PtIn2 (Fm-3m) by DFT-PBEsol => ΔE_f -0.48 eV atom⁻¹
TiRh2Si (I4/mmm, No. 139) by vdW-DF-cx (remark: doubtful: it includes the strain energy of another functional's geometry) => ΔE_f -0.92 eV atom⁻¹
Nb2Mo2C3 (R3m), 4 + 4 superlattice by DFT (LDA) => ΔE_f -0.33 eV atom⁻¹
Li4CaPbP2H2 (Amm2, No. 38), 1/1 superlattice by SevenNet-0 (machine-learned potential) => ΔE_f -0.52 eV atom⁻¹
SrMgCu2 (P4/mmm) by DFT (LDA) (remark: doubtful: it includes the strain energy of another functional's geometry) => ΔE_f 0.14 eV atom⁻¹
Mo4Co2CuNi (Pmm2, No. 25), 1/1 superlattice by DFT-PBEsol => ΔE_f 0.05 eV atom⁻¹
TaZrInGa (P4mm) by DFT-HSE06 => ΔE_f -0.26 eV atom⁻¹
Cs2LaReN4 (I-4, No. 82) by DFT-HSE06 => ΔE_f -0.58 eV atom⁻¹